## SrNb2O6(101)/Te2O5(001)
r2SCAN+rVV10 results
work of interfacial separation: 0.99 J/m2
minimum distance across the interface d_min: 1.91 Å
interface dipole potential: 0.04 eV

## Sc substituting for Ti at the TiSi(101)/Si(001) interface, 1.69×10¹⁴ atoms/cm²
HSE06 results
remark: an idealized interface; the same calculation in r2SCAN failed its lab check
energy on the Ti site in the first atomic layer of TiSi relative to the main interface site: 0.00 eV
E_rel (replacing Ti, TiSi atomic layer 3, ref. main interface site): 0.09 eV
energy for Ti-site substitution in the TiSi interior with respect to the main interfacial site: 0.15 eV